Computed values

Cs2ZnSn (No. 63), (100) surface by r2SCAN → ionization potential (IP) 1.47 eV
CaAlTiN3 (Cc), (010) surface by r2SCAN → ionization potential (IP) 4.23 eV
AlCrP2O2N4 (No. 2), (100) surface by r2SCAN → ionization potential (IP) 7.33 eV
ZnGaAlGeN4 (No. 7), (010) surface by r2SCAN → ionization potential (IP) 5.60 eV
cesium selenite (No. 164), (0001) surface by r2SCAN → ionization potential (IP) 3.92 eV
scandium niobate (No. 88), (110) surface by r2SCAN → ionization potential (IP) 7.54 eV
Ag2Cd2GaAsSe6 (No. 8), (010) surface by r2SCAN → ionization potential (IP) 5.52 eV
KTeO3 (No. 225), (111) surface by r2SCAN → ionization potential (IP) 4.57 eV